Calculated properties

Sc2Pt3Si2 (space group Pbam) was studied in HSE06 + SOC, where its S_c (undoped, 300 K) equals 8 μV K⁻¹, its S_c (undoped, 600 K) equals 11 μV K⁻¹ and its S_c (undoped, 900 K) equals 9 μV K⁻¹. Within r2SCAN + SOC, Na3NpO4(OH)2 (space group Fdd2) (remark: The undoped crystal's own electrons and holes change the coefficient by 10 μV/K or more up to 10¹⁸ per cm³ at 900 K, and the second set's often at heavier doping and lower temperature too. Those values hang on the gap, and on giving electrons and holes the same relaxation time. r2SCAN usually makes a gap too narrow. HSE06 gives these bands a gap of 3.14 eV; The holes are so heavy that they may hop rather than move in bands, which the calculation assumes) is found to have an undoped a-axis Seebeck coefficient at 900 K of 794 μV K⁻¹, a thermopower S (undoped, b direction, 900 K) of 783 μV K⁻¹ and a S_c (undoped, 900 K) of 765 μV K⁻¹. SrGaAs (space group Pnma) was studied in r2SCAN + SOC (remark: The undoped crystal's own electrons and holes change the coefficient by 10 μV/K or more up to 10²⁰ per cm³ at 300 K, up to 10²⁰ at 600 K and up to 10²⁰ at 900 K, and the second set's often at heavier doping and lower temperature too. Those values hang on the overlap, and on giving electrons and holes the same relaxation time. r2SCAN can close a real gap. HSE06 gives these bands no gap), where its undoped Seebeck coefficient at 300 K equals 37 μV K⁻¹, its undoped Seebeck coefficient at 600 K equals 21 μV K⁻¹ and its undoped Seebeck coefficient at 900 K equals 7 μV K⁻¹. Within r2SCAN + SOC, Cu2MgGeTe4 (space group I-42m) (remark: The undoped crystal's own electrons and holes change the coefficient by 10 μV/K or more up to 10¹⁸ per cm³ at 300 K, up to 10¹⁹ at 600 K and up to 10²⁰ at 900 K, and the second set's often at heavier doping and lower temperature too. Those values hang on the gap, and on giving electrons and holes the same relaxation time. r2SCAN usually makes a gap too narrow. HSE06 gives these bands a gap of 0.71 eV) is found to have an undoped Seebeck coefficient at 300 K of -66 μV K⁻¹, an undoped Seebeck coefficient at 600 K of -27 μV K⁻¹ and an undoped Seebeck coefficient at 900 K of 7 μV K⁻¹.